{"compound": "Y2RuNiGe4", "space_group": "Amm2", "method": "DFT (PBEsol)", "ΔHf [eV atom⁻¹]": -0.69}
{"compound": "tetragonal TaMnAl2", "space_group": "P4/mmm, No. 123", "method": "DFT (PBEsol)", "ΔHf [eV atom⁻¹]": -0.22}
{"compound": "HfFe5B2", "space_group": "Immm", "method": "MS-B86bl", "remark": "doubtful: it includes the strain energy of another functional's geometry", "ΔHf [eV atom⁻¹]": -0.34}
{"compound": "trigonal Ga2Al2As3Sb", "space_group": "P3m1, No. 156", "method": "DFT (PBEsol)", "ΔHf [eV atom⁻¹]": -0.29}
{"compound": "tetragonal VMnAl2", "space_group": "P4/mmm, No. 123", "method": "HSE06 hybrid DFT", "remark": "doubtful: it includes the strain energy of another functional's geometry", "ΔHf [eV atom⁻¹]": -0.17}
{"compound": "cubic UCu5", "space_group": "F-43m, No. 216", "method": "r2SCAN-L", "ΔHf [eV atom⁻¹]": 0.11}
{"compound": "orthorhombic HfMoW2Si4", "space_group": "Pmmm, No. 47", "method": "vdW-DF-cx", "remark": "doubtful: it includes the strain energy of another functional's geometry", "ΔHf [eV atom⁻¹]": -0.05}
{"compound": "monoclinic Y2GdScS6", "space_group": "C2/m, No. 12", "method": "SevenNet-0 (machine-learned potential)", "ΔHf [eV atom⁻¹]": -2.03}